Simulation summary

[MACE-MPA-0 (machine-learned potential)] Ga₂Ca₃Sb₄ [C2/c]: heat of formation = -0.64 eV per atom
[MACE-MPA-0 (machine-learned potential)] Co3GeAl2 [P4/mmm]: heat of formation = -0.44 eV per atom
[PBEsol] Mo₆SiAs [Pm3̄]: heat of formation = -0.23 eV per atom
[r2SCAN+SOC] TiMoNbIr [F-43m]: heat of formation = -0.39 eV per atom
[PET-OMat-S (machine-learned potential)] In₃VNb₂Hf₆ [Cmmm]: heat of formation = -0.11 eV per atom
[LDA] Ti2AgCuAl2 [P-6m2] (remark: doubtful: it includes the strain energy of another functional's geometry): heat of formation = -0.24 eV per atom
[PET-MAD-S 1.6 (machine-learned potential)] Pb₃BiZr₄La₄ [I4mm]: heat of formation = -0.61 eV per atom
[r2SCAN] ZnHgMgS₃ [Cm]: heat of formation = -0.95 eV per atom
[BEEF-vdW] ZrC₂ [P6/mmm]: heat of formation = 0.68 eV per atom
[LDA] BiLi₄Cs₂Sb [Pmm2] (remark: doubtful: it includes the strain energy of another functional's geometry): heat of formation = -0.58 eV per atom
[r2SCAN] Ir₂RhNb [P4/mmm]: heat of formation = -0.65 eV per atom
[MACE-MPA-0 (machine-learned potential)] VHfCa₂N₄ [P2/m]: heat of formation = -1.31 eV per atom
[r2SCAN] CuBaTe₂ [I4̄m2]: heat of formation = -1.00 eV per atom
[HSE06] Zn₄PbSe₂Te₃ [R3m]: heat of formation = -0.59 eV per atom
[MS2] SnNbSeTe₃ [P3m1] (remark: doubtful: it includes the strain energy of another functional's geometry): heat of formation = -0.29 eV per atom
[MS2] ZnPbSe₂ [I4̄2d] (remark: doubtful: it includes the strain energy of another functional's geometry): heat of formation = -0.43 eV per atom
[optB88-vdW] MgPbTi2O6 [Pmm2] (remark: doubtful: it includes the strain energy of another functional's geometry): heat of formation = -2.87 eV per atom
[r2SCAN] Hf3PdAg2 [P4/mmm]: heat of formation = -0.11 eV per atom
[PET-OMAD-S (machine-learned potential)] ordered Mg₀.₅Hg₀.₅S [Cm]: heat of formation = -0.78 eV per atom
[MACE-MPA-0 (machine-learned potential)] Co₃Ta [I4/mmm]: heat of formation = -0.13 eV per atom
[PET-MAD-S 1.6 (machine-learned potential)] AuLaBa₂ [P4/mmm]: heat of formation = -0.30 eV per atom
[r2SCAN] Cu₂Pd₃Mg [P3̄m1]: heat of formation = -0.38 eV per atom
[HSE06] Mg2BN2I [C2/c]: heat of formation = -1.02 eV per atom
[r2SCAN] WAg₃O₃F₃ [R3]: heat of formation = -1.65 eV per atom